{"compound": "AlIn4Ir4B", "space_group": "C2/m", "method": "HSE06", "remark": "doubtful: the cell and its end members may not have kept one structure", "alloy formation enthalpy from the Immm parent compounds Ir2In2B and Ir2In2Al [meV atom⁻¹]": -25.50}